Calculated properties

With r²SCAN molecular dynamics, we obtain for the recoil ejection of GaF from the surface of rearranged form of bare β-Ga2O3(010), then modified (O replaced by 2 F: 0.7 per nm²) (GaF (bridging ligands included) given a 16.23 eV kick normal to and out of the surface, 3 Ga-O and 1 F-Ga bonds to the surface, Ga lying 0.53 Å below the top atom, 1.37 nm² lateral cell, 0 K, one MD run) an atomic-sphere magnetic moment of the GaF group at t = 87.95 fs of 0.22 μB, an atomic-sphere magnetic moment of the GaF group at t = 106.66 fs of 0.10 μB and an atomic-sphere magnetic moment of the GaF group at t = 123.94 fs of 0.03 μB.